Computed values

compound & system & method & remark & mean optical dielectric constant \\
\hline
tetragonal P42/nmc HfO$_{2}$ with Ba substituting 3.12% of the cation sites and charge-compensating vacancies on 1.56% of the O sites & in-plane cell vectors of the polar phase's (001) plane scaled by +1% biaxial strain, own orientation of lowest energy, one special quasi-random Hf$_{31}$BaO$_{63}$ cell & r²SCAN+rVV10 & not checked against measurements; the tetragonal cell is distorted, and is tetragonal only on average & 4.69 \\
ZrO$_{2}$:Al,W (6.25 and 3.12 cat%, respectively) in the monoclinic P21/c phase & zero external stress, random alloy modelled by one Zr$_{29}$Al$_{2}$WO$_{64}$ SQS & GGA-PBEsol & not checked against measurements & 5.29 \\
Al–Si co-doped polar o-phase Hf$_{0.5}$Zr$_{0.5}$O$_{2}$ (Pca2_1) with Al on 6.25% and Si on 3.12% of cation sites, compensated by vacancies on 1.56% of O sites & zero external stress, random alloy modelled by one Zr$_{15}$Hf$_{14}$Al$_{2}$SiO$_{63}$ SQS & HSE06 & not checked against measurements; the polar phase is strongly distorted & 4.42 \\
Sn-doped tetragonal ZrO$_{2}$ (P42/nmc) with 37.5% of the cation sites substituted & zero external stress, random alloy modelled by one Zr$_{20}$Sn$_{12}$O$_{64}$ SQS & r²SCAN+rVV10 & not checked against measurements & 4.78 \\
tetragonal P42/nmc ZrO$_{2}$ with Sr substituting 6.25% of the cation sites and charge-compensating vacancies on 3.12% of the O sites & zero external stress, random alloy modelled by one Zr$_{30}$Sr$_{2}$O$_{62}$ SQS & HSE06 & not checked against measurements & 4.62 \\
Ce-doped tetragonal HfO$_{2}$ (P42/nmc) with 12.5% of the cation sites substituted & in-plane cell vectors of the polar phase's (001) plane scaled by 0% biaxial strain, own orientation of lowest energy, one special quasi-random Hf$_{28}$Ce$_{4}$O$_{64}$ cell & r²SCAN & not checked against measurements; the tetragonal cell is distorted, and is tetragonal only on average & 5.01 \\
tetragonal (P42/nmc) ZrO2 with Gd on 6.25% of the cation sites, Ce on 3.12% of the cation sites and compensating vacancies on 1.56% of the O sites & stress-free, one quasi-random Zr29Gd2CeO63 cell & r²SCAN+rVV10 & not checked against measurements & 5.11 \\
monoclinic (P21/c) Hf$_{0.5}$Zr$_{0.5}$O$_{2}$ where Al and Ce occupy 6.25% and 3.12% of the cation sites and compensating vacancies occupy 1.56% of the O sites & zero external stress, random alloy modelled by one Zr$_{15}$Hf$_{14}$Al$_{2}$CeO$_{63}$ SQS & r²SCAN+rVV10 & not checked against measurements & 4.72 \\
tetragonal (P42/nmc) ZrO2 & clamped to the polar phase's (101) plane at -3% biaxial strain, in its own lowest orientation & r²SCAN+rVV10 & not checked against measurements & 5.09 \\
Hf$_{0.5}$Zr$_{0.5}$O$_{2}$:Ge (6.25 cat%) in the monoclinic P21/c phase & zero external stress, random alloy modelled by one Hf$_{15}$Zr$_{15}$Ge$_{2}$O$_{64}$ SQS & r²SCAN+rVV10 & not checked against measurements & 4.70 \\
orthorhombic Pca2₁ HfO$_{2}$ with Zr on 50% of cation sites, the dopants ordered in consecutive neighbouring cation planes perpendicular to the polar phase's b axis & Hf$_{16}$Zr$_{16}$O$_{64}$ supercell, cell shape and volume relaxed to zero stress & LDA & not checked against measurements & 5.33 \\
tetragonal P42/nmc ZrO$_{2}$ with Ca substituting 3.12% of the cation sites and charge-compensating vacancies on 1.56% of the O sites & in-plane cell vectors of the polar phase's (111) plane scaled by -3% biaxial strain, own orientation of lowest energy, one special quasi-random Zr$_{31}$CaO$_{63}$ cell & r²SCAN+rVV10 & not checked against measurements; the tetragonal cell is distorted, and is tetragonal only on average & 4.89 \\
Ti-doped tetragonal ZrO$_{2}$ (P42/nmc) with 6.25% of the cation sites substituted & in-plane cell vectors of the polar phase's (111) plane scaled by 0% biaxial strain, own orientation of lowest energy, one special quasi-random Zr$_{30}$Ti$_{2}$O$_{64}$ cell & GGA-PBEsol & not checked against measurements & 5.62 \\
tetragonal (P42/nmc) HfO2 with Sc on 12.5% of the cation sites and compensating vacancies on 3.12% of the O sites & clamped to the polar phase's (001) plane at -2% biaxial strain, in its own lowest orientation, one quasi-random Hf28Sc4O62 cell & GGA-PBEsol & not checked against measurements; the tetragonal cell is distorted, and is tetragonal only on average & 5.10 \\
polar Pca2₁ Hf$_{0.5}$Zr$_{0.5}$O$_{2}$ with cation-site fractions of 12.5% Gd and 12.5% Ta & zero external stress, random alloy modelled by one Hf$_{12}$Zr$_{12}$Gd$_{4}$Ta$_{4}$O$_{64}$ SQS & GGA-PBEsol & not checked against measurements & 5.37 \\
tetragonal (P42/nmc) ZrO$_{2}$ co-doped with La on 3.12% and Al on 3.12% of the cation sites, with compensating vacancies on 1.56% of the O sites & zero external stress, random alloy modelled by one Zr$_{30}$LaAlO$_{63}$ SQS & HSE06 & not checked against measurements; the tetragonal cell is distorted, and is tetragonal only on average & 4.63 \\
tetragonal (P42/nmc) ZrO2 with La on 6.25% of the cation sites and Mo on 3.12% of the cation sites & stress-free, one quasi-random Zr29La2MoO64 cell & r²SCAN+rVV10 & not checked against measurements & 5.13 \\
tetragonal P42/nmc HfO$_{2}$ with Dy substituting 6.25% of the cation sites and charge-compensating vacancies on 1.56% of the O sites & zero external stress, random alloy modelled by one Hf$_{30}$Dy$_{2}$O$_{63}$ SQS & r²SCAN & not checked against measurements; the tetragonal cell is distorted, and is tetragonal only on average; the atoms moved further after the cell was relaxed, which leaves some stress & 4.65 \\
polar orthorhombic (Pca21) HfO2 with Ca on 6.25% of the cation sites and Mo on 6.25% of the cation sites & stress-free, one quasi-random Hf28Ca2Mo2O64 cell & LDA & not checked against measurements & 5.44 \\
tetragonal (P42/nmc) HfO2 with Fe on 12.5% of the cation sites and compensating vacancies on 3.12% of the O sites & stress-free, one quasi-random Hf28Fe4O62 cell & r²SCAN+rVV10 & not checked against measurements; the tetragonal cell is distorted, and is tetragonal only on average & 4.92 \\
tetragonal P42/nmc ZrO$_{2}$ with Ba substituting 3.12% of the cation sites and charge-compensating vacancies on 1.56% of the O sites & in-plane cell vectors of the polar phase's (111) plane scaled by -1% biaxial strain, own orientation of lowest energy, one special quasi-random Zr$_{31}$BaO$_{63}$ cell & LDA & not checked against measurements & 5.54 \\
polar Pca2₁ HfO$_{2}$ with cation-site fractions of 6.25% Si and 6.25% Ce & zero external stress, random alloy modelled by one Hf$_{28}$Si$_{2}$Ce$_{2}$O$_{64}$ SQS & r²SCAN+rVV10 & not checked against measurements & 4.77 \\
ZrO$_{2}$:In,Ta (3.12 and 3.12 cat%, respectively) in the monoclinic P21/c phase & zero external stress, random alloy modelled by one Zr$_{30}$InTaO$_{64}$ SQS & r²SCAN & not checked against measurements & 4.86 \\
iron-doped Hf$_{0.5}$Zr$_{0.5}$O$_{2}$, monoclinic P21/c polymorph, 12.5% cation-site substitution, 3.12% of O sites vacant as compensation & zero external stress, random alloy modelled by one Hf$_{14}$Zr$_{14}$Fe$_{4}$O$_{62}$ SQS & r²SCAN & not checked against measurements & 4.84 \\
Ca:ZrO$_{2}$, tetragonal P42/nmc, 3.12% cation-site substitution with 1.56% compensating and 1.56% additional uncompensated O-site vacancies & zero external stress, random alloy modelled by one Zr$_{31}$CaO$_{62}$ SQS & r²SCAN & not checked against measurements & 5.23 \\
monoclinic (P21/c) HfO2 with Al on 12.5% of the cation sites, Ge on 6.25% of the cation sites and compensating vacancies on 3.12% of the O sites & stress-free, one quasi-random Hf26Al4Ge2O62 cell & LDA & not checked against measurements & 4.72 \\
tetragonal P42/nmc Hf$_{0.5}$Zr$_{0.5}$O$_{2}$ with Sc substituting 12.5% of the cation sites and charge-compensating vacancies on 3.12% of the O sites & zero external stress, random alloy modelled by one Hf$_{14}$Zr$_{14}$Sc$_{4}$O$_{62}$ SQS & r²SCAN+rVV10 & not checked against measurements & 4.87 \\
tetragonal P42/nmc Hf$_{0.5}$Zr$_{0.5}$O$_{2}$ with Ba substituting 3.12% of the cation sites and charge-compensating vacancies on 1.56% of the O sites & in-plane cell vectors of the polar phase's (111) plane scaled by 0% biaxial strain, own orientation of lowest energy, one special quasi-random Zr$_{16}$Hf$_{15}$BaO$_{63}$ cell & r²SCAN+rVV10 & not checked against measurements; the tetragonal cell is distorted, and is tetragonal only on average & 4.91 \\
tetragonal (P42/nmc) ZrO2 with Sb on 18.8% of the cation sites and compensating vacancies on 4.69% of the O sites & stress-free, one quasi-random Zr26Sb6O61 cell & r²SCAN+rVV10 & not checked against measurements; the tetragonal cell is distorted, and is tetragonal only on average & 5.30 \\
monoclinic (P21/c) HfO$_{2}$ where Gd and Ce occupy 6.25% and 3.12% of the cation sites and compensating vacancies occupy 1.56% of the O sites & zero external stress, random alloy modelled by one Hf$_{29}$Gd$_{2}$CeO$_{63}$ SQS & r²SCAN+rVV10 & not checked against measurements & 4.63 \\
Al,F-codoped t-HfO$_{2}$ (P42/nmc) with 6.25% Al on the cation sublattice and 3.12% F on the anion sublattice & zero external stress, random alloy modelled by one Hf$_{30}$Al$_{2}$O$_{62}$F$_{2}$ SQS & r²SCAN+rVV10 & not checked against measurements; the cell is held, and may deform if free & 4.60 \\
La–Si co-doped polar o-phase Hf$_{0.5}$Zr$_{0.5}$O$_{2}$ (Pca2_1) with La on 6.25% and Si on 3.12% of cation sites, compensated by vacancies on 1.56% of O sites & zero external stress, random alloy modelled by one Zr$_{15}$Hf$_{14}$La$_{2}$SiO$_{63}$ SQS & LDA & not checked against measurements & 5.21 \\